Calculated properties

* hexagonal CaAu2In intermetallic [P6_3/mmc], (10-10) facet, film thickness 8.1 Å: r2SCAN+SOC (remark: doubtful) N(E) within ~0.2 eV of EF 0.513 states/eV per atom
* monoclinic TaS5 (tantalum sulfide) [P2_1/m], nanosheet, 2 ML: mBEEF (remark: doubtful) work function 5.16 eV
* rhombohedral HgZnS2 (mercury zinc sulfide) [R3m], (11-20) facet, film thickness 4.0 Å: hybrid DFT (HSE06) calculated band gap 2.89 eV
* tetragonal In2GaAlTe4 (indium gallium aluminum telluride) [I-42m], (1 0 0) facet, film thickness 8.3 Å: DFT (r2SCAN) E_vac − E_CBM 4.82 eV
* A15 AuNb3, Bi replacing Nb (Bi_Nb), on 1 of 24 sublattice sites: hybrid DFT (HSE06) N(E) within ~0.4 eV of EF 0.829 states/eV per atom
* tetragonal Zr4TiC5 (zirconium titanium carbide) [I4/mmm], (0 0 1) facet, film thickness 11.5 Å: DFT (LDA) N(E) within ~0.2 eV of EF 0.171 states/eV per atom
* cubic HfSeTe [F-43m], (1 1 0) facet, film thickness 11.0 Å: DFT-PBEsol work function 5.10 eV
* monoclinic AsAuTe [C2/m], (0 0 1) facet, film thickness 19.7 Å: DFT (LDA) calculated band gap 0.00 eV
* orthorhombic CdPb2Se2Te [Immm]: DFT (r2SCAN) unit cell dimension a 4.340 Å, lattice constant b 6.145 Å, lattice parameter c 13.00 Å
* NbMo2Al8 intermetallic, film, in (100) orientation,, ~14 Å thick, indexed on the ordered crystal's axes, outermost Al replaced by Co: hybrid DFT (HSE06) N(E) within ~0.2 eV of EF 0.269 states/eV per atom, spin polarisation near the Fermi level 35.82 %, largest on-site spin moment 1.750 Bohr magnetons
* cubic SeZn, Pb replacing Zn (Pb_Zn), 12.5% Pb doping: EV93 calculated E_gap (HOMO-LUMO) 0.157 eV
* VPd intermetallic, film, in (001) orientation,, thickness ≈ 12 Å: DFT (r2SCAN) N(E) within ~0.2 eV of EF 1.226 states/eV per atom
* WMo5Co7 [R3m]: DFT-PBEsol N(E) within ~0.4 eV of EF 1.158 states/eV per atom, spin polarisation near the Fermi level -4.49 %, largest on-site spin moment 0.917 Bohr magnetons
* tetragonal AsNp2P [P4/mmm]: hybrid DFT (HSE06) N(E) within ~0.4 eV of EF 0.622 states/eV per atom, spin polarisation near the Fermi level 79.89 %, largest on-site spin moment 3.616 Bohr magnetons
* tetragonal Pt8Ga intermetallic [I4/mmm], (1 1 0) facet, film thickness 11.7 Å: hybrid DFT (HSE06) (remark: doubtful: it includes the strain energy of another functional's geometry) surface formation energy 1.95 J m⁻²
* monoclinic GeHf3O8 [P2/m], neutral Hf vacancy (V_Hf) (site 1 of 2), calculated in a cell of 24 atoms: DFT (r2SCAN) total spin moment ms of the cell 4 Bohr magnetons, largest on-site spin moment 0.825 Bohr magnetons
* tetragonal MgCd5Te6 (magnesium cadmium telluride) [P-4m2], Cl replacing Te (Cl_Te) (site 1 of 3), on 1 of 12 sublattice sites: DFT (r2SCAN) unit cell dimension a 4.633 Å, lattice parameter c 19.52 Å, avg. dopant–NN distance (4 neighbors) 2.796 Å, change in cell volume per atom -0.258 %
* tetragonal C6Si5Sn [P-4m2], Ga replacing Sn (Ga_Sn), on 1 of 4 sublattice sites: DFT (r2SCAN) ΔE_sub -0.81 eV
* trigonal Pt2AgSe3 (platinum silver selenide) [P-3m1]: DFT (r2SCAN) heat of formation -0.38 eV atom⁻¹
* orthorhombic ZrRhAs (zirconium rhodium arsenide) [Pnma], (0 1 0) facet, film thickness 7.8 Å: WC work function 4.28 eV
* tetragonal Ag2MgS4Si [I-42m]: hybrid DFT (HSE06) heat of formation -0.76 eV atom⁻¹
* hexagonal Pd2Si: MACE-MPA-0 (machine-learned potential) single-crystal elastic constant C44 86.85 GPa, Voigt-Reuss-Hill Poisson ratio ν_VRH 0.370, polycrystalline longitudinal sound velocity 5.093 km/s, transverse elastic wave velocity in the polycrystal 2.316 km/s, Debye temperature from elastic constants 319.1 K [lab value: Debye temperature 337 K (calorimetric, low-temperature specific heat)]
* Ge6SnSe8 [R-3], sheet, 2 layers: rVV10 E_vac − E_VBM 5.54 eV
* tetragonal IrCoGe4 (iridium cobalt germanide) [P4/mmm], (1 0 1) facet, film thickness 13.3 Å: OFR2 N(E) within ~0.2 eV of EF 0.474 states/eV per atom